- SnSi3O8 [#71], +1.5% (010) biaxial strain: GGA-PBEsol distance from Si to its farthest first-shell neighbor 2.006 Å
- SiMo4Ge7 [#6], +1% (001) biaxial strain: GGA-PBEsol distance from Si to its farthest first-shell neighbor 2.675 Å, ε_zz (z normal to the (001) plane) -0.509 %
- BaAl2Si2 [#62], -2.25% (001) biaxial strain: GGA-PBE distance from Si to its farthest first-shell neighbor 2.565 Å
- GeSi2N4 [#9], +1.6% [100] uniaxial strain: GGA-PBE distance from Si to its farthest first-shell neighbor 1.791 Å, average transverse strain -0.556 %
- GeSi2O6 [#21], -0.8% (010) biaxial strain: GGA-PBEsol distance from Si to its farthest first-shell neighbor 1.628 Å, ε_zz (z normal to the (010) plane) 1.012 %
- Ge3Si [#12], -2% (001) biaxial strain: GGA-PBEsol distance from Si to its farthest first-shell neighbor 2.416 Å, ε_zz (z normal to the (001) plane) 1.333 %
- VPt2Si3 [#26], +2.4% (001) biaxial strain: r²SCAN distance from Si to its farthest first-shell neighbor 3.050 Å, ε_zz (z normal to the (001) plane) -1.422 %
- CoAuSi2 [#31], -1.2% [100] uniaxial strain: GGA-PBE distance from Si to its farthest first-shell neighbor 2.712 Å, average transverse strain 0.471 %
- beta-Y2Si2O7 [C2/m], -1.5% biaxial strain in the (001) plane: GGA-PBEsol distance from Si to its farthest first-shell neighbor 1.639 Å, ε_zz (z normal to the (001) plane) 1.740 %
- Hf2Ni3Si4 [#64], +1% (001) biaxial strain: GGA-PBE distance from Si to its farthest first-shell neighbor 2.830 Å, ε_zz (z normal to the (001) plane) -0.697 %
- CoNi4Si10 [#71], +2.4% (001) biaxial strain: GGA-PBEsol distance from Si to its farthest first-shell neighbor 2.368 Å, ε_zz (z normal to the (001) plane) -1.882 %
- GeSiN2O [#4], +0.75% (010) biaxial strain: GGA-PBEsol distance from Si to its farthest first-shell neighbor 1.741 Å, ε_zz (z normal to the (010) plane) -0.150 %
- La3Si2N3O4 [#71]: GGA-PBE distance from Si to its farthest first-shell neighbor 1.879 Å
- CoNiGeSi [P21/m], +0.75% uniaxial strain along [001]: GGA-PBE distance from Si to its farthest first-shell neighbor 2.394 Å
- HfNiGeSi [#6], -2.4% (001) biaxial strain: GGA-PBE distance from Si to its farthest first-shell neighbor 2.395 Å, ε_zz (z normal to the (001) plane) 2.300 %
- PtNiGeSi [#11], -1.5% (100) biaxial strain: GGA-PBE distance from Si to its farthest first-shell neighbor 2.470 Å, ε_zz (z normal to the (100) plane) 1.791 %
- GeSi3 [#8], -2% (001) biaxial strain: GGA-PBEsol distance from Si to its farthest first-shell neighbor 2.403 Å, ε_zz (z normal to the (001) plane) 0.948 %
- Ti3MoSi8 [#21], -0.5% (001) biaxial strain: GGA-PBEsol distance from Si to its farthest first-shell neighbor 3.184 Å, ε_zz (z normal to the (001) plane) 0.179 %
- NiSi [#59], +1.5% [010] uniaxial strain: GGA-PBEsol distance from Si to its farthest first-shell neighbor 2.372 Å
- SnGe2SiO8 [Pmmm], -1% uniaxial strain along [010]: GGA-PBE distance from Si to its farthest first-shell neighbor 1.895 Å, average transverse strain 0.147 %
- Zn2GeSiN4 [#7], +2.4% [001] uniaxial strain: GGA-PBEsol distance from Si to its farthest first-shell neighbor 1.784 Å, average transverse strain -0.575 %
- HfTiSi4 [#38], +0.75% [100] uniaxial strain: GGA-PBEsol distance from Si to its farthest first-shell neighbor 2.769 Å, average transverse strain -0.210 %
- SiGe [#12], -1.5% (100) biaxial strain: GGA-PBE distance from Si to its farthest first-shell neighbor 2.433 Å, ε_zz (z normal to the (100) plane) 0.738 %
- TaWMo2Si8 [#35]: GGA-PBEsol distance from Si to its farthest first-shell neighbor 2.652 Å